{"formula": "HfZr2TiN4", "sg": "P3m1", "case": "neutral N vacancy (next to 3 Hf and 3 Zr), 32-atom cell", "xc": "hybrid DFT (HSE06)", "density of states within about 0.4 eV of the Fermi level [states/eV per atom]": 0.271}
{"formula": "MoTiCN", "sg": "P63mc, No. 186", "xc": "r2SCAN+D3(BJ)-ATM", "density of states within about 0.4 eV of the Fermi level [states/eV per atom]": 0.401, "spin polarisation near the Fermi level [%]": -7.08, "largest spin moment on one atom [μB]": 0.510}
{"formula": "Ru8GeSi7", "sg": "P4/mmm, No. 123", "case": "Si-site Sb (site 5 of 5), 14.3% Sb doping", "xc": "hybrid DFT (HSE06)", "density of states within about 0.4 eV of the Fermi level [states/eV per atom]": 0.166}
{"formula": "Hf3CN2", "sg": "P4/mmm", "case": "Pb substituting for Hf (next to 2 C and 4 N), 1 in 24", "xc": "rMS-RPBEl", "density of states within about 0.4 eV of the Fermi level [states/eV per atom]": 0.247}